Calculated properties

transition-state theory on rev-vdW-DF2//r2SCAN+rVV10 gives the reaction MoO2Br2 → MoO2Br* + Br* at a full inhibitor layer of acetylacetone (enol) (bound by Hacac → C5H7O2* + ½ H2; 3.4 per nm²) on bare TiN(100) (1.78 nm² cell, gas at 10 Pa) (remark: not checked against measurements; from a constrained structure, not a true saddle; its electronic state is in doubt; with estimated vibrations) a log10(k_−1/s⁻¹) for the reverse step at 400 °C of 7.8.
transition-state theory on rev-vdW-DF2//r2SCAN+rVV10 predicts that the reaction Hf(NMe2)4 → C8H23HfN4* + H* (by C-H scission; Hf(NMe2)4 = tetrakis(dimethylamido)hafnium) at a full inhibitor layer of methanethiol (bound by MeSH → CH3S* + ½ H2; 8.1 per nm²) on pristine W(110) (10 Pa gas pressure, 1.48 nm² cell) (remark: not checked against measurements; a product has no bond to the surface, and might desorb; with estimated vibrations) has a log10(k_−1/s⁻¹) for the reverse step at 250 °C of -2.9.
transition-state theory on optB88-vdW//r2SCAN+rVV10 gives the reaction HfCp(NMe2)3 → C11H22HfN3* + H* (by C-H scission; HfCp(NMe2)3 = (cyclopentadienyl)tris(dimethylamido)hafnium) at a full inhibitor layer of HCOOH (bound by HCOOH → CHO2* + ½ H2; 7.6 per nm²), less one molecule per cell, on pristine Ru(0001) (10 Pa gas pressure, 1.57 nm² cell) (remark: not checked against measurements; a product has no bond to the surface, and might desorb; an unconfirmed saddle; the inhibitors move aside, over an unknown barrier; with estimated vibrations) a log10(k_−1/s⁻¹) for the reverse step at 250 °C of 11.6.
transition-state theory on rev-vdW-DF2//r2SCAN+rVV10 gives the reaction C4H10O3P* → C4H10O2P* + O* at a full inhibitor layer of butylphosphonic acid (bound by BuPO3H2 → PC4H10O3* + ½ H2; 5.4 per nm²) on pristine Cu(111) (cell footprint 1.48 nm²) (remark: r2SCAN+rVV10 missed its lab check on layers' densities and losses; other bonds change too; the products may lie far above their lowest places) a log10(k_−1/s⁻¹) for the reverse step at 250 °C of 11.4.
transition-state theory on r2SCAN+rVV10 predicts that the reaction Ru(chd)(CO)3 → Ru(chd)(CO)2* + CO (Ru(chd)(CO)3 = tricarbonyl(1,3-cyclohexadiene)ruthenium) at a full inhibitor layer of (dimethylamino)trimethylsilane (bound by SiMe3(NMe2) + H* → SiC3H9* + C2H7N; 2.8 per nm²), less one molecule per cell, on a-SiO2 slab with 4.1 surface OH per nm² (10 Pa gas pressure, 1.45 nm² cell) (remark: not checked against measurements; a product has no bond to the surface, and might desorb; one patch of a glass that a learned potential made; the slab has a lower form; with estimated vibrations) has a log10(k_−1/s⁻¹) for the reverse step at 250 °C of 11.2, an E_a for desorption of the gaseous product (Arrhenius, 250 °C) of 0.19 eV, a base-10 logarithm of the Arrhenius A factor for release of the gaseous product from the surface, in s⁻¹, at 250 °C of 13.5 and a log10(k_des/s⁻¹) of the gaseous product at 250 °C of 11.6.
transition-state theory on optB88-vdW//r2SCAN+rVV10 predicts that the reaction [C2H3O2]* + Hf(OtBu)4 → OtBu* + [C2H3O2]Hf(OtBu)3* (Hf(OtBu)4 = tetrakis(tert-butoxo)hafnium) at a full inhibitor layer of acetic acid (bound by AcOH + OH* → C2H3O2* + H2O; 6.7 per nm²) on a-HfO2 slab with 6.7 surface OH per nm² (10 Pa gas pressure, 1.19 nm² cell) (remark: not checked against measurements; from a constrained structure, not a true saddle; one patch of a glass that a learned potential made; other bonds change too; with estimated vibrations) has a log10(k_−1/s⁻¹) for the reverse step at 250 °C of 11.6.
transition-state theory on r2SCAN+rVV10 gives the reaction PH3 → PH2* + H* (with the H going to the surface's O) on a-Al2O3 slab with 7.2 surface OH per nm² (10 Pa gas pressure, 1.11 nm² cell) (remark: this method missed its lab check on sticking probabilities; one patch of a glass that a learned potential made; other bonds change too; the slab has a lower form) a log10(k_−1/s⁻¹) for the reverse step at 250 °C of 7.1.
transition-state theory on optB88-vdW//r2SCAN+rVV10 predicts that the reaction MoOF4 → MoOF3* + F* at a full inhibitor layer of aniline (bound by aniline → C6H6N* + ½ H2; 2.6 per nm²) on pristine Mo(110) (10 Pa gas pressure, 1.54 nm² cell) (remark: not checked against measurements; each molecule is taken to wait as the bound ion; the inhibitors move aside, over an unknown barrier; the top may be a constrained point on the way into the layer; with estimated vibrations) has a log10(k_−1/s⁻¹) for the reverse step at 400 °C of 5.1.
transition-state theory on rev-vdW-DF2//r2SCAN+rVV10 predicts that the reaction N-H* + WCl5 → N-WCl4* + HCl on amorphous Si3N4 with 4.3 NH2 and 4.3 NH per nm² (1.16 nm² cell, gas at 10 Pa) (remark: this method missed its lab check on sticking probabilities; its edge-sharing tetrahedra may be unusually reactive; one patch of a glass that a learned potential made; other bonds change too; the slab has a lower form) has a log10(k_−1/s⁻¹) for the reverse step at 250 °C of 5.6 and a log10 of the reaction probability per surface collision at 250 °C of 0.0.
transition-state theory on optB88-vdW//r2SCAN+rVV10 predicts that the reaction O-H* + MoOCl4 → O-MoOCl3* + HCl on a-Ta2O5 slab with 4.7 surface OH per nm² (10 Pa gas pressure, 1.27 nm² cell) (remark: r2SCAN+rVV10 missed its lab check on sticking probabilities; a lower path may exist; a proton moves first, over the path's highest saddle; one patch of a glass that a learned potential made; other bonds change too; the slab has a lower form) has a log10(k_−1/s⁻¹) for the reverse step at 250 °C of 6.3 and a log10 of the reaction probability per surface collision at 250 °C of 0.0.
transition-state theory on optB88-vdW//r2SCAN+rVV10 gives the reaction O-H* + Ru(tmm)(CO)3 → O-Ru(CO)3(tmm·H)* (Ru(tmm)(CO)3 = tricarbonyl(trimethylenemethane)ruthenium) on disordered RuO2/Ru(0001) with 3.8 OH nm⁻², a stand-in for ruthenium's native oxide (10 Pa gas pressure, 1.57 nm² cell) (remark: r2SCAN+rVV10 missed its lab check on sticking probabilities; a lower path may exist; its electronic state is in doubt; one patch of a glass that a learned potential made) a log10(k_−1/s⁻¹) for the reverse step at 250 °C of 1.7.